Computed values

r2SCAN+D3(BJ) predicts that a sheet of W2SSe3 (space group Pmn21) (3 layers) has a ⟨dNN⟩ of 2.468 Å, a thickness excluding van der Waals radii of 16.36 Å and an average spacing between neighboring layers of 6.490 Å.
HSE06 hybrid DFT gives an ultrathin sheet of H2MgO2 an ionization potential (IP) of 5.7 eV.